Calculated properties

Q: What does LDA give for AlInS2 in R3m (on the lattice of ScInS2)?
A: The calculated bandgap is 0.00 eV.

Task: estimate the optB88-vdW result for In7P4Sb3 in #160.
Answer: calculated bandgap 0.00 eV